Crystal, Symmetry, System, Theory, Remark, Result
α-cristobalite SiO₂(101) slab bearing 4.9 single silanols (≡Si-OH) per square nanometer of surface, -, "band of the symmetric Si-C stretch of CH3 bonded to Si (one mode per cell) at the reacting site after the step Hf-O-H* + SiMe3(NMe2) → Hf-O-SiMe3* + HNMe2 (earlier: HfCl4 binds at O-H and loses Cl as HCl, then H2O replaces the grafted group's Cl with OH, releasing HCl (three times)), simulation cell of 1.6 nm²", r2SCAN+rVV10, the product may have lower forms, average length of the bonds undergoing the stretching vibration 1.865 angstrom; longitudinal interatomic force constant (Cartesian IFC) of the bond 14.8 eV/Å²
cubic yttrium oxide, -, "Zn(Y) center, charge -2, spin 1/2, on the Y site with 6 O at a mean 2.28 Å, about C1 symmetry, nucleus: O with 4 Y at 2.22 to 2.29 Å, 3.67 Å from the atom with the most spin", HSE06, this charge is never the stable one, Fermi contact hyperfine coupling a_iso of ¹⁷O -16.8 MHz; ¹⁷O dipolar hyperfine coupling T (A∥ = a_iso + 2T) -3.80 MHz; ¹⁷O quadrupole coupling constant -0.90 MHz; EFG asymmetry parameter η 0.75; atomic spin population (Voronoi partitioning) 0.057 electrons; s-projected spin magnetization within the atom's PAW sphere 0.002 electrons
hexagonal La2O3, P-3m1, "Hf on La's site next to Y on La's site, charge +1, on the O site with 4 La at 2.37 to 2.45 Å", r²SCAN, such values missed their lab check, "defect-induced change in the 1s binding energy of one oxygen atom 1.3 Å from the center of the defect (initial-state model, relative to the perfect crystal) 0.25 eV; initial-state O 1s core-level binding-energy shift relative to the perfect crystal, averaged over 2 atoms 2.2 Å from the defect center 0.22 eV; initial-state O 1s core-level binding-energy shift relative to the perfect crystal, averaged over 2 atoms 2.6 Å from the defect center 0.34 eV; defect-induced change in the 1s binding energy of one oxygen atom 2.9 Å from the center of the defect (initial-state model, relative to the perfect crystal) -0.19 eV; defect-induced change in the 1s binding energy of one oxygen atom 3.1 Å from the center of the defect (initial-state model, relative to the perfect crystal) 0.35 eV; defect-induced change in the 1s binding energy of one oxygen atom 4.5 Å from the center of the defect (initial-state model, relative to the perfect crystal) -0.14 eV"
substitutional Ru on the Co site at the coincidence-site interface of Si-terminated CoSi₂(111) and Ta-terminated WC-structured TaN(0001), -, "areal solute density 1/0.86 nm⁻², commensurate 7:12 surface cells, θ = 10.9°, ε(TaN) = -2.2%, -2.2%", r²SCAN, "not checked against measurements; an idealized interface, with no sites tried inside the TaN; the conductor would break within itself first", "free-surface segregation energy (substitutional, bulk CoSi₂ reference, solute on the CoSi₂ fracture face, negative = binding) -0.53 eV"
amorphous phase of In-Ga-Zn-O with 2:1:2 cation stoichiometry, -, "In atom (neighbours O at 2.09, 2.10, 2.14, 2.16 and 2.18 Å; nearest metal Zn at 2.96 Å; 2.33 Å from the defect) at an O vacancy (charge +2; the missing O was bonded to 3 In; nearest metals In at 2.3 Å, In at 2.4 Å, In at 2.5 Å, Zn at 3.2 Å and In at 3.4 Å)", HSE06 on r2SCAN geometries, "such values missed their lab check, which had only other elements; a learned potential made the glass; includes a lasting rearrangement of the glass; the sign means little, as η is near 1", ¹¹⁵In NMR quadrupolar coupling parameter C_Q 280 MHz; EFG asymmetry parameter η 0.92
the reaction HCOOH* → HCOO* + H* on Mo(321) precovered with 6.3 Br per nm², -, 1.11 nm² cell, rev-vdW-DF2, this method missed its lab check on clean surfaces' barriers; any barrier to entering the layer is left out, transition-state energy referenced to the vapour-phase reactant -0.58 eV
(100)-oriented Si slab with a 2×1 reconstruction and every dimer atom singly terminated by Cl, -, "one impact of a neutral 25 eV He atom, incidence normal to the surface, impact site 0.1 Å from the uppermost Si atom, passing 0.75 Å from Cl sitting 1.9 Å above the top and 0.10 Å from Si sitting at the top, target at 0 K, depths relative to the host's topmost atom, positive down", r2SCAN molecular dynamics, "one trajectory, not a mean", kinetic energy (KE) of the substrate atoms at a simulation time of 0.4 fs 0.00 eV; kinetic energy (KE) of the substrate atoms at a simulation time of 2.2 fs 0.00 eV; kinetic energy (KE) of the substrate atoms at a simulation time of 4.2 fs 0.01 eV; kinetic energy (KE) of the substrate atoms at a simulation time of 6.3 fs 0.24 eV; kinetic energy (KE) of the substrate atoms at a simulation time of 9 fs 1.88 eV; kinetic energy (KE) of the substrate atoms at a simulation time of 11.2 fs 2.82 eV
reaction Ru(PhEt)(chd)(g) + O3(g) → Ru(s) + PhEt(g) + C6H6(g) + O2(g) + H2O(g), -, "PhEt: ethylbenzene, chd: 1,3-cyclohexadiene", CCSD(T) with measured sublimation enthalpies, -, enthalpy of reaction at 298 K -4.82 eV
pristine monoclinic HfO₂(001), -, "etch step *HfF2 + HF(g) → *HfF2-F + H (on 1 O), where F is shared with Hf (HF splitting its H-F bond; once the site has reacted with 2 HF), cell area 1.06 nm²", r2SCAN+rVV10, "the saddle covers only a later part of the step; the saddle may be that of another motion; the surface is metastable, as it has a lower form", zero-point correction to the activation barrier from the adsorbed state 0.03 eV; ZPE(TS) − ZPE(separated reactants) 0.09 eV
Si₂H₆_ads → 2 SiH₃_ads on Ir(211) (initial acac coverage 1.6 nm⁻²), -, "1.82 nm² cell, acac: acetylacetonate", RPBE//rev-vdW-DF2, "not checked against measurements; it may split as it lands; a bond is so stretched that an adsorbate may be little more than its pieces; the layer rearranges into a higher form than its reference, and a lower one may exist; an adsorbed state may be short-lived; the layer has a lower arrangement that the search missed", "energy change of the surface reaction, each species adsorbed on its own -3.96 eV"
amorphous HfO2 on amorphous SiO2, -, Hf atom (bonded to 8 O at 2.10 to 2.42 Å; 4.6 Å from the defect's centre; 2.0 Å into the amorphous HfO2 from the interface) at interstitial O (charge +2; 5.4 Å into the amorphous HfO2 from the interface) in a stack, PBEsol ΔSCF on HSE06 geometries, atoms' shifts narrowly missed their lab check; one small model of the interface; includes a wider rearrangement of the stack; the frozen core made Hf's shifts 21% too large in test molecules, "Hf 4f core-level shift with respect to the mean binding energy in the interior of a-HfO₂ without the defect 0.39 eV; initial-state term of the Hf 4f XPS chemical shift, measured from the mean peak position within the amorphous HfO₂ layer of the model without the defect 0.42 eV; screening contribution to the Hf 4f binding-energy shift with respect to the average inside the a-HfO₂ without the defect -0.03 eV"
the aqueous cleavage of the Si-H bond of SiH(SiH3)(OH)-H (a cluster model of silicon) by HF, -, "3 further explicit waters, etchant at 1 mol/L, associative path", PBE0-D3(BJ)/SMD//B3LYP-D4, this method missed its lab check; the change with temperature is unreliable, log10 of the Eyring rate constant per bond (s⁻¹) at 80 °C and 1 M etchant 3.2